First-principles data

At the r2SCAN+rVV10 level, the band of the symmetric C-H stretch of CH2 bonded to C and N (one mode per cell) at the reacting site after the step Si-H* + Hf(NEtMe)4 → Si-Hf(NEtMe)3* + HNEtMe on dimerized Si(100) slab (2×1 reconstruction, one terminal H per dimer atom) (1.2 nm² cell) (remark: not checked against measurements; this method's intensities are noisy on Si and Ge, and weak ones by twofold or more; the product may have lower forms) shows an IR band intensity per simulation cell (electric field along the surface normal) of 5.8 km/mol. According to r2SCAN+rVV10, the band of the rock of CH3 bonded to N (mixed with the antisymmetric N-C stretch of CH3 bonded to N; the 4th highest in wavenumber of 4 such; one mode per cell) at the reacting site after the step O-H* + SiMe2(NMe2)2 → O-SiMe2(NMe2)* + HNMe2 on α-cristobalite SiO2(101) with 4.9 single silanols per nm² (1.6 nm² cell) (remark: not checked against measurements; the product may have lower forms) has an IR band intensity per simulation cell (electric field along the surface normal) of 9.1 km/mol.